First-principles data

Co2HfSi2 [I4/mmm]; rev-vdW-DF2; mean density of states in a window of roughly ±0.2 eV centred on EF: 0.497 states/eV per atom
ZrMoSi2 [R-3m, #166], in the ZrTaSi2 lattice; r2SCAN; mean density of states in a window of roughly ±0.2 eV centred on EF: 0.591 states/eV per atom; Fermi-surface average of vF: 3.518 10⁵ m/s; shear modulus (VRH average): 49.33 GPa; aggregate Young's modulus Y (VRH): 130.3 GPa; elastic modulus C11: 189.7 GPa; elastic modulus C12: 76.54 GPa
Tl [Im-3m]; r2SCAN; mean density of states in a window of roughly ±0.2 eV centred on EF: 0.465 states/eV per atom; Fermi-surface average of vF: 12.34 10⁵ m/s
NbWRhAl [P4mm, #99]; PBEsol+SOC; mean density of states in a window of roughly ±0.2 eV centred on EF: 0.759 states/eV per atom; Fermi-surface average of vF: 2.822 10⁵ m/s